DFT results

At the optB88-vdW level, InGa2Al3As5P [Cm] (remark: doubtful: it includes the strain energy of another functional's geometry) shows a formation energy referenced to the Cm phases of InGa2Al3P6 and InGa2Al3As6 of 2.925 meV/atom.
At the PW91 level, InGa2Al3As4P2 [P1] (remark: doubtful: it includes the strain energy of another functional's geometry) shows a formation energy referenced to the Cm phases of InGa2Al3P6 and InGa2Al3As6 of 4.278 meV/atom.